Calculated properties

## V2RuPd6 (C2/m)
r2SCAN results
formation energy: -0.19 eV per atom

## Ca₃Cu₂Au₄ (C2/m)
r2SCAN results
CIE L*: 81
redness (a*): -5
CIELAB b* (+ yellow, − blue): 7
C* (CIELAB color): 9

## Ni₃GeP (Cm)
r2SCAN results
bare conduction-electron plasma energy E_p: 3.67 eV
minimum Drude plasma frequency over polarization directions: 3.01 eV
lowest plasmon energy: 20.07 eV
−ε′/ε″ (633 nm): 0.16
solar absorptance at zero transmittance: 41 %
luminous transmittance T_lum for a 10 nm thin film: 27 %

## Cs₂LiVS₄ (Fddd)
r²SCAN+rVV10 results
average electron effective mass: 1.70 mₑ

## La₂Ru₂In (C2/c)
r2SCAN results
shortest La–Ru bond length: 2.53 angstrom
shortest Ru–In bond length: 2.78 angstrom

## SrYAgS3 (P21/m)
r²SCAN shifted to the HSE06 gap results
refractive index extrapolated to infinite wavelength: 2.37
ε_inf: 5.61
n(589 nm): 2.51
birefringence in the long-wavelength limit: 0.025
589 nm birefringence: 0.035
direct absorption edge (α = 1 μm⁻¹): 2.57 eV

## LaIr₄In₂Ge₄ (I4̄2m)
r2SCAN results
N(E_F) including spin-orbit coupling: 0.27 per eV per atom

## Y2NiPt (Amm2)
r2SCAN results
CIE L*: 79
redness (a*): -1
CIELAB b* (+ yellow, − blue): 3
C* (CIELAB color): 3